Compound; Symmetry; Case; Theory; Remark; Result
Al2Cu; I4/mcm, #140; random distribution of Ru on the Cu sublattice, concentration 9% on the copper sublattice, 2.9 per 100 sites overall; GGA-PBEsol; -; "rms displacement u_rms of atoms from their lattice sites 0.05 Å; ε₁,max over all cells, relative to the perfect crystal at equal volume, ±2 points 0.6 %"
VSi2; P6222, #180; random distribution of interstitial oxygen, c = 12.2/100 per lattice site, FM starting guess; GGA-PBEsol; the interstitials may not be on their most stable site; "rms displacement u_rms of atoms from their lattice sites 0.21 Å; ε₁,max over all cells, relative to the perfect crystal at equal volume, ±2 points 1.2 %; mean coordination number (CN) of an interstitial with Si atoms 2; mean coordination number (CN) of an interstitial with V atoms 2"
CoSi2; Fm-3m, #225; random distribution of interstitial carbon, concentration of 5.8 per 100 lattice sites, initially placed at the site identified by a DFT search; GGA-PBEsol; the interstitials may not be on their most stable site; "rms displacement u_rms of atoms from their lattice sites 0.20 Å; ε₁,max over all cells, relative to the perfect crystal at equal volume, ±2 points 1.9 %; mean coordination number (CN) of an interstitial with Si atoms 2.1; mean coordination number (CN) of an interstitial with Co atoms 2"
NiAl; Pm-3m; randomly placed W atoms on Al sites, 6.1 per 100 lattice sites, or 12% of the Al sites; GGA-PBEsol; -; "rms displacement u_rms of atoms from their lattice sites 0.08 Å; ε₁,max over all cells, relative to the perfect crystal at equal volume, ±2 points 1.7 %"
Ta; Im-3m, #229; random distribution of In on the Ta sublattice, 3.0 defects per 100 lattice sites; GGA-PBEsol; -; "rms displacement u_rms of atoms from their lattice sites 0.05 Å; ε₁,max over all cells, relative to the perfect crystal at equal volume, ±2 points 0.2 %"
YAl3; P63/mmc, #194; random distribution of Al on the Y sublattice, concentration 25% on the yttrium sublattice, 6.2 per 100 sites overall; GGA-PBEsol; -; "rms displacement u_rms of atoms from their lattice sites 0.19 Å; ε₁,max over all cells, relative to the perfect crystal at equal volume, ±2 points 2.9 %"
Ir; Fm-3m, #225; random distribution of Zn on the Ir sublattice, 2.9 defects per 100 lattice sites; GGA-PBEsol; -; "rms displacement u_rms of atoms from their lattice sites 0.01 Å; ε₁,max over all cells, relative to the perfect crystal at equal volume, ±2 points 0.1 %"
Al; Fm-3m; randomly placed Ag atoms on Al sites, 12.0 per 100 lattice sites; GGA-PBEsol; -; "rms displacement u_rms of atoms from their lattice sites 0.02 Å; ε₁,max over all cells, relative to the perfect crystal at equal volume, ±2 points 1.3 %"
NiSi; Pnma, #62; random distribution of Sn on the Si sublattice, concentration 24% on the silicon sublattice, 12.0 per 100 sites overall; GGA-PBEsol; -; "rms displacement u_rms of atoms from their lattice sites 0.18 Å; ε₁,max over all cells, relative to the perfect crystal at equal volume, ±2 points 1.1 %"
NiSi2; Fm-3m, #225; random distribution of Cl on the Si sublattice, concentration 18% on the silicon sublattice, 12.1 per 100 sites overall; GGA-PBEsol; "the lattice partly rebuilt itself on relaxing; a cell changed shape, which a film might not allow"; "rms displacement u_rms of atoms from their lattice sites 0.67 Å; ε₁,max over all cells, relative to the perfect crystal at equal volume, ±2 points 6.9 %"
Cu; Fm-3m, #225; random distribution of Pt on the Cu sublattice, 12.0 defects per 100 lattice sites; GGA-PBEsol; -; "rms displacement u_rms of atoms from their lattice sites 0.06 Å; ε₁,max over all cells, relative to the perfect crystal at equal volume, ±2 points 0.5 %"